DFT results

We ran finite-field PBEsol on those unreacted O-H bonds that were held in place (4 per cell) around the step O-H* + SiPh(OMe)3 → O-SiPh(OMe)2* + MeOH on amorphous SiO2 with 4.1 OH per nm² (1.5 nm² cell) (remark: not checked against measurements; one small patch, and a learned potential made the glass; each bond is taken as a local mode) and found that its total IR intensity of their stretching modes before the reaction step (electric field normal to the surface) is 33 km/mol.